DFT results

When the PbSiGe2 (010) surface (Pmn21, No. 31) (t_film = 8.5 Å) is calculated with GGA-PBEsol, the DOS within ~0.2 eV of E_F is 0.287 states/eV per atom.
We ran GGA-PBE on the TiNbGe2 (010) surface (Cmmm, No. 65) (t_film = 9.4 Å) and found that its DOS within ~0.2 eV of E_F is 0.670 states/eV per atom.
We ran GGA-PBE on YTiSi (P4/nmm) and found that its DOS within ~0.2 eV of E_F is 0.945 states/eV per atom, its spin polarization near the Fermi level is -10.06 % and its maximum atom-resolved spin moment is 0.238 μB.
We ran GGA-PBEsol on the LaIrP (110) surface (I41md, No. 109) (t_film = 8.7 Å) and found that its DOS within ~0.2 eV of E_F is 0.526 states/eV per atom.
When the CdPb (11-20) surface (P-6m2, No. 187) (t_film = 8.5 Å) is calculated with PW91 (remark: doubtful), the DOS within ~0.2 eV of E_F is 0.496 states/eV per atom.
When a two-dimensional structure of aluminum antimonide (R-3m, No. 166) (layer count 1) is calculated with LDA, the DOS within ~0.2 eV of E_F is 0.473 states/eV per atom.
We ran RPBE on HfNi3 (P63/mmc, No. 194) and found that its DOS within ~0.2 eV of E_F is 0.251 states/eV per atom.
When the (110) surface of B2 CoTi (Pm-3m) (12.7 Å film) is calculated with vdW-DF2, the DOS within ~0.2 eV of E_F is 0.864 states/eV per atom, the spin polarization near the Fermi level is 32.82 % and the maximum atom-resolved spin moment is 0.839 μB.
We ran GGA-PBEsol on the (10-10) surface of NiAs-type MoN (P63/mmc) (5.0 Å film) and found that its DOS within ~0.2 eV of E_F is 0.564 states/eV per atom.
When lanthanum tritelluride (Cmcm, No. 63) is calculated with PBE+D4, the DOS within ~0.2 eV of E_F is 0.244 states/eV per atom.
We ran LDA on the (11-20) surface of MgSnN2 (P-6m2) (7.5 Å film) (remark: doubtful) and found that its DOS within ~0.2 eV of E_F is 0.063 states/eV per atom.
When the L12 LaPb3 (111) surface (t_film = 11.5 Å) is calculated with GGA-PBE (remark: doubtful), the DOS within ~0.2 eV of E_F is 0.814 states/eV per atom.
When the Al2Cu (10-10) surface (P-3m1, No. 164) (t_film = 12.3 Å) is calculated with GGA-PBEsol, the DOS within ~0.2 eV of E_F is 0.347 states/eV per atom.
We ran GGA-PBE on TiW (Cmmm, No. 65) and found that its DOS within ~0.2 eV of E_F is 1.339 states/eV per atom and its mean Fermi speed is 4.236 10⁵ m/s.
We ran GGA-PBEsol on lanthanum monoiodide (P63/mmc, No. 194) and found that its DOS within ~0.2 eV of E_F is 0.548 states/eV per atom and its mean Fermi speed is 3.715 10⁵ m/s.
When the rock-salt scandium nitride (110) surface (t_film = 15.8 Å) is calculated with LDA (remark: doubtful), the DOS within ~0.2 eV of E_F is 0.040 states/eV per atom.